Crystal & Space group & Case & Theory & Remark & Result \\
\hline
trigonal AlIn2N2P & P3m1, No. 156 & - & GGA-PBEsol & - & density of states within about 0.4 eV of the Fermi level 0.069 states/eV per atom \\
triclinic Co3FePd & P-1, No. 2 & +1% axial strain in the [010] direction & GGA-PBEsol & - & density of states within about 0.4 eV of the Fermi level 1.055 states/eV per atom; spin polarisation near the Fermi level -57.14 %; largest spin moment on one atom 2.696 μB; energy relative to the unstrained cell 0.818 meV/atom; uniaxial stress, positive in tension 2.229 GPa \\
rhombohedral Co3Pu & R-3m, No. 166 & biaxially strained by +1.5% in the (0001) plane & PBEsol+SOC & doubtful & density of states within about 0.4 eV of the Fermi level 1.986 states/eV per atom; largest spin moment on one atom 4.554 μB; largest orbital moment on one atom, in size 2.109 μB \\
IrRhZnAl & P-43m & - & HSE & - & density of states within about 0.4 eV of the Fermi level 0.220 states/eV per atom \\
hexagonal Mo2NbS8Sn & P-6m2, No. 187 & - & GFN1-xTB (tight binding) & - & density of states within about 0.4 eV of the Fermi level 0.266 states/eV per atom \\
monoclinic Ge2Sc2Se7 & C2/m, No. 12 & - & vdW-DF & - & density of states within about 0.4 eV of the Fermi level 0.543 states/eV per atom \\
monoclinic Hf2Si4Ta3 & P2_1/c, No. 14 & - & HSE & - & density of states within about 0.4 eV of the Fermi level 0.273 states/eV per atom \\
orthorhombic FeIr3Pd3Pt & Pmm2, No. 25 & moments aligned in the same direction & TM & - & density of states within about 0.4 eV of the Fermi level 1.114 states/eV per atom; spin polarisation near the Fermi level 2.05 %; largest spin moment on one atom 3.040 μB \\
monoclinic CdGe2Hg3P8Si2 & C2, No. 5 & using the CdHg3Sn2Si2P8 cell parameters & vdW-DF-cx & - & density of states within about 0.4 eV of the Fermi level 0.216 states/eV per atom \\
SnCd6S3Se4 & R3m & - & r²SCAN & doubtful & density of states within about 0.4 eV of the Fermi level 0.080 states/eV per atom \\
tetragonal Au2NiPd3 & P4/mmm, No. 123 & FM ordering & PBEsol+SOC & - & density of states within about 0.4 eV of the Fermi level 1.038 states/eV per atom; largest spin moment on one atom 0.828 μB; largest orbital moment on one atom, in size 0.100 μB \\
monoclinic FeMoSe4 & P2/c, No. 13 & - & GGA-PBEsol & - & density of states within about 0.4 eV of the Fermi level 0.560 states/eV per atom; shear modulus (Hill average) 77.12 GPa; Young's modulus (Hill average) 189.8 GPa; Poisson's ratio (Hill average) 0.230; longitudinal speed of sound in a polycrystal 5.495 km/s; transverse speed of sound in a polycrystal 3.253 km/s \\
trigonal Cl6IrLiRb & P-31c, No. 163 & - & GGA-PBEsol & - & density of states within about 0.4 eV of the Fermi level 0.627 states/eV per atom; spin polarisation near the Fermi level -32.41 %; largest spin moment on one atom 0.568 μB; energy relative to the P312 order -0.309 meV/atom \\
trigonal Pt3Se7TeZr & P3m1, No. 156 & +1.5% axial strain in the [11-20] direction & rev-vdW-DF2 & - & density of states within about 0.4 eV of the Fermi level 0.319 states/eV per atom; energy relative to the unstrained cell 1.727 meV/atom; uniaxial stress, positive in tension 1.616 GPa \\
orthorhombic Mg4NiPd2RhSb4 & I222, No. 23 & using the Mg4NiRhCo2Sb4 cell parameters & HISS & - & density of states within about 0.4 eV of the Fermi level 0.334 states/eV per atom \\
NbSeS & P3m1 & - & r2SCAN+D3(BJ) & - & density of states within about 0.4 eV of the Fermi level 0.525 states/eV per atom; energy relative to the P-3m1 order with 25% unlike pairs -0.499 meV/atom \\
trigonal Se10W4Zr & P-3m1, No. 164 & - & r2SCAN-L & - & density of states within about 0.4 eV of the Fermi level 0.451 states/eV per atom \\
tetragonal Ag6Co2Ti3Zr5 & I4mm, No. 107 & under 10 GPa pressure & r²SCAN & - & density of states within about 0.4 eV of the Fermi level 0.860 states/eV per atom; spin polarisation near the Fermi level 15.71 %; largest spin moment on one atom 1.265 μB \\
orthorhombic CrIn2S2Se2 & Imma, No. 74 & FM ordering & DFT-LDA & - & density of states within about 0.4 eV of the Fermi level 0.332 states/eV per atom; spin polarisation near the Fermi level 15.74 %; largest spin moment on one atom 3.562 μB \\
orthorhombic CoMn3Ni7Pt & Pmm2, No. 25 & - & optB86b-vdW & - & density of states within about 0.4 eV of the Fermi level 1.240 states/eV per atom; spin polarisation near the Fermi level 3.96 %; largest spin moment on one atom 3.228 μB \\
monoclinic AgCa4Pt & C2/c, No. 15 & biaxially strained by +2.4% in the (001) plane, cell otherwise fixed & vdW-DF & - & density of states within about 0.4 eV of the Fermi level 0.645 states/eV per atom \\
tetragonal Cu9Pd2Pt & P4/mmm, No. 123 & - & r²SCAN & - & density of states within about 0.4 eV of the Fermi level 0.357 states/eV per atom \\
monoclinic BaO8Ta3 & C2/m, No. 12 & using the BaV3O8 cell parameters & r²SCAN & - & density of states within about 0.4 eV of the Fermi level 0.268 states/eV per atom \\
Ti2V6C4AsP3 & Cm & - & HSE & - & density of states within about 0.4 eV of the Fermi level 0.286 states/eV per atom \\
tetragonal AlCoLiNb & P4_2/mmc, No. 131 & - & LAK & - & density of states within about 0.4 eV of the Fermi level 0.333 states/eV per atom; spin polarisation near the Fermi level -21.32 %; largest spin moment on one atom 1.398 μB \\
orthorhombic CoCu2S3 & Pmmn, No. 59 & - & DFT-LDA & - & density of states within about 0.4 eV of the Fermi level 0.718 states/eV per atom \\
monoclinic AlCoNiSi2 & Pm, No. 6 & - & r²SCAN & - & density of states within about 0.4 eV of the Fermi level 0.213 states/eV per atom; energy relative to the P2/c order 1.949 meV/atom \\
Sb4As2SeS2 & P-1 & C2/m order & MS-B86bl & - & density of states within about 0.4 eV of the Fermi level 0.188 states/eV per atom \\
trigonal Co6Ge4Pt & P3m1, No. 156 & biaxially strained by +3% in the (0001) plane & HSE & doubtful: this method may have relaxed the cell to another structure than the given one & density of states within about 0.4 eV of the Fermi level 0.301 states/eV per atom; spin polarisation near the Fermi level -14.87 %; largest spin moment on one atom 2.034 μB; energy relative to the unstrained cell 20.03 meV/atom; mean in-plane stress, positive in tension 6.626 GPa \\
rhombohedral Ta4V3 & R-3, No. 148 & using the V3Mo4 cell parameters & GGA-PBEsol & - & density of states within about 0.4 eV of the Fermi level 1.368 states/eV per atom \\
Pd8Sn3 & C2/m & +4.5% uniaxial strain along [100] & r2SCAN+D3(BJ)-ATM & doubtful: the average over energy may be far from the value at the Fermi level itself, and can even change the other way & density of states within about 0.4 eV of the Fermi level 0.423 states/eV per atom \\
orthorhombic Au2Rh2Y3Zn & Ama2, No. 40 & +1.5% [100]/[001] shear strain & r²SCAN & - & density of states within about 0.4 eV of the Fermi level 0.559 states/eV per atom; energy relative to the unstrained cell 0.627 meV/atom; shear stress 0.643 GPa \\